Simulation summary

crystal  space group  case  method  remark  result
TeSe₂  C2/m, No. 12  sheet, number of layers: 4  LDA  -  calculated energy gap 0.46 eV
Mg₄IrCu  P4/mmm, No. 123  Cu_Mg⁰ center (13-fold site), 24-atom host supercell  optB88-vdW  -  DOS near EF (about ±0.4 eV) 0.311 states/eV per atom
La2CoIr3  R-3m  -  r2SCAN+rVV10  -  formation energy -0.56 eV/atom
BaSrCdAs₂  Cmc2₁, No. 36  (100)-oriented surface, thickness t = 9.0 Å  PBEsol+D3(BJ)  doubtful: it includes the strain energy of another functional's geometry  surface energy σ 1.18 J/m^2